An ordered monolayer of the thiol C18H38S (R-SH → RS* + H*, R = octadecyl, H* on a surface anion) on clean (0001) facet of α-phase Al2O3 (molecular coverage 5.11 nm⁻², 1 per periodic cell) was studied in optB88-vdW on rev-vdW-DF2 geometries (remark: this kind of calculation missed its lab check; such changes were mostly too negative), where its change in work function on coating (the step in the vacuum level, with no band bending) equals 0.68 eV.
a wurtzite-phase Ga0.67Sc0.33N(0001) layer between two tantalum (110) contacts held at the same potential (8 cation planes thick, ordered alloy with zigzag chains of the rarer cation, bcc Ta strained to fit the film, single domain, planes counted from the interface that the polarization points away from) was studied in r2SCAN+rVV10 (remark: not checked against measurements; the electrode is strained by up to 6.4%; an interface reacted), where its mean cation Bader charge in cation plane 1 equals 0.96 e, its mean cation Bader charge in cation plane 2 equals 1.68 e, its mean cation Bader charge in cation plane 3 equals 1.70 e, its mean cation Bader charge in cation plane 4 equals 1.69 e, its mean cation Bader charge in cation plane 5 equals 1.70 e and its mean cation Bader charge in cation plane 6 equals 1.70 e.
An In atom (with a share of the trapped electrons; neighbours O at 2.19, 2.21, 2.24, 2.30 and 2.42 Å; nearest metal In at 2.86 Å; 2.58 Å from the defect) at an O vacancy holding one H (charge -1; as H on metal; the missing O was bonded to 3 In; nearest metals In at 1.4 Å, In at 2.2 Å, In at 2.6 Å, In at 3.6 Å and Ga at 3.8 Å) in amorphous InGaZnO_x (In/Ga/Zn molar ratio 4/1/1) was studied in LAK on r2SCAN geometries (remark: such values missed their lab check, which had only other elements; a learned potential made the glass; metals trap two of the electrons, and in HSE06 such forms are almost never as stable as charge +1; includes a lasting rearrangement of the glass; the sign means little, as η is near 1), where its quadrupole coupling C_Q of ¹¹⁵In equals 232 MHz and its field-gradient asymmetry η equals 0.93.
Within HSE06, an interstitial C defect in the near-interface region of a SiO2/4H-SiC(1-100) stack (interface 2, site 6.2 Å inside 4H-SiC, bonding (1C, 2Si) at +2 and 4Si at -2) (remark: one site in one model; its depth differs with its charge; this method missed its lab check) is found to have an effective correlation energy U (charge 0) of 0.77 eV.
the dissociation of adsorbed SiI2CH3 to adsorbed SiICH3 and I on Sc/Si-terminated ScSi(010) (unit cell with c < a < b) was studied in r2SCAN+rVV10//rev-vdW-DF2 (remark: not checked against measurements), where its reaction energy (each species adsorbed separately) equals 0.71 eV.
A Zn atom (bonded to 4 O at 1.90 to 2.02 Å) in amorphous oxide of In and Zn in the atomic ratio 1:1 (defect-free, melt-quenched sample 7) was studied in LAK on r2SCAN geometries (remark: such values missed their lab check; a learned potential made the glass), where its quadrupole coupling C_Q of ⁶⁷Zn equals 14.8 MHz.
Al replacing Si paired with a H interstitial (Al_Si–H_i) in zircon-type ZrSiO4 (q = -1, S = 1/2, approximately C1 symmetry) was studied in HSE06 (remark: this charge is never the stable one), where its net spin on all the Al atoms equals 0.00 electrons, its net spin on all the H atoms equals 0.02 electrons, its net spin on all the O atoms equals 0.21 electrons, its net spin on all the Si atoms equals 0.02 electrons and its net spin on all the Zr atoms equals 0.75 electrons.
An O atom (bonded to 2 Ga; 3.03 Å from the defect) at an O vacancy holding two H (charge 0; as two H on metals; the missing O was bonded to 2 Ga and 1 Zn; nearest metals Ga at 2.0 Å, Zn at 2.0 Å, Ga at 2.3 Å, Ga at 3.2 Å and Ga at 3.2 Å) in amorphous oxide of Ga and Zn in the atomic ratio 2:1 was studied in LAK on r2SCAN geometries (remark: such values missed their lab check; a learned potential made the glass), where its quadrupole coupling C_Q of ¹⁷O equals -5.14 MHz.
An unsupported (001) film with a thickness of 1.14 nm, made of tetragonal tantalum monophosphide (I41md, no. 109) (8-atomic-layer asymmetric slab, ordered Cl adsorption on the Ta-terminated top side at 9 × 10¹⁴ atoms/cm², 300 K, conduction along the low-conductance in-plane <100> axis) was studied in RPBE on rescaled r2SCAN geometries (remark: not checked against measurements), where its ballistic conductance per width (Fermi level shifted by -0.2 eV) equals 5.00 G₀/nm, its ballistic conductance per width (Fermi level shifted by -0.1 eV) equals 4.35 G₀/nm, its ballistic conductance per width (Fermi level shifted by +0.1 eV) equals 2.46 G₀/nm and its ballistic conductance per width (Fermi level shifted by +0.2 eV) equals 1.71 G₀/nm.
N on O's site next to Ti on Mg's site in MgO (Fm-3m) (charge 0, spin 1/2, about C4v symmetry, nucleus: Ti with 1 N at 1.89 Å and 5 O at 2.13 to 2.20 Å, part of the defect and with the most spin) was studied in PBEsol on HSE06 geometries (remark: transition-metal guests' couplings missed their lab check; much of the isotropic part may be the PAW potential's error; the orbital term is left out, and may be large), where its isotropic ⁴⁷Ti hyperfine coupling a equals 38.7 MHz.
A free-standing 1.36 nm diameter [110] nanowire of Al3Zr (I4/mmm) (D023 structure, 48 atoms per repeat, as Al36Zr12, 300 K, current along the wire) was studied in PBEsol + non-self-consistent spin-orbit coupling on rescaled r2SCAN geometries (remark: not checked against measurements; functionals differ widely on its moments; its moments gain little, and may vanish with more k-points; run without spin, though it may be magnetic), where its ballistic conductance equals 5.29 G₀, its ballistic conductance per cross-sectional area equals 0.282 ×10¹⁵ S/m², its ratio to the bulk's ballistic conductance per area equals 0.650 and its ratio to the bulk's conductivity (at the same constant relaxation time) equals 0.186.
bond scission SiH3N(CH3)2* → SiH2N(CH3)2* + H* on Ru/Si-terminated CsCl-structure RuSi(110) bearing 6.2 coadsorbed CO per nm² (0.97 nm² of surface per periodic cell) was studied in optB88-vdW//rev-vdW-DF2 (remark: the same calculation in rev-vdW-DF2 missed its lab check on clean surfaces' barriers; the surface itself rearranges; an adsorbed state may be short-lived), where its activation barrier from the adsorbed reactant equals 0.61 eV.